Calculated properties

When SrSi2-type BaSi2 (-2.4% (001) biaxial strain) is calculated with PBEsol+D3(BJ)-ATM+SOC, the lowest q = 0 optical phonon frequency ν_opt (minus sign if imaginary) is 61.54 cm^-1.